Q: What does r²SCAN+rVV10 give for the (0 0 1) surface of FeOCl-type ZrNBr?
A: The semi-local DFT electron affinity (EA) is 4.38 eV and the E_vac − E_VBM (semilocal DFT) is 6.62 eV.

Task: estimate the r2SCAN result for ZnAl2Rh2O7 (space group R3m).
Answer: enthalpy of formation -2.01 eV per atom

Task: estimate the r2SCAN result for KCu4S3 (space group P4/mmm).
Answer: net magnetic moment μ 0.00 μ_B/atom

Task: estimate the VASP (PBEsol, Makov-Payne) result for O-doped AlGaN (75% Al, [O] = 10^19 cm⁻³) grown at 750 °C with Δμ(N) = −1 eV.
Answer: log10 of the free electron concentration in cm⁻³ 17.11, log10 of the fixed negative charge density in cm⁻³ 16.84 and supersaturation of the n-type dopant 0.333 eV

Q: What does HSE06+D3 give for chalcopyrite CdSiAs2?
A: The calculated direct gap E_g^dir is 1.69 eV, the density is 5.24 g/cc and the E_hull (compound itself excluded from the hull) is -47 meV atom⁻¹.
When CdSiAs2 (I-42d) is measured, the band gap is 1.6 eV and the density is 5.12 g/cm³ (chalcopyrite, X-ray density, X-ray diffraction).

Task: estimate the r²SCAN+rVV10 result for rock-salt RbCl (space group Fm-3m).
Answer: net magnetic moment μ 0.00 μ_B/atom

Q: What does PBE give for the (0 0 1) surface of BaLu4Rh5 (space group P4/mmm) (another cut)?
A: The E_surf is 1.12 J/m^2.

Task: estimate the PBE result for Ba4BiAs (space group P4/nmm).
Answer: net magnetic moment μ 0.00 μ_B/atom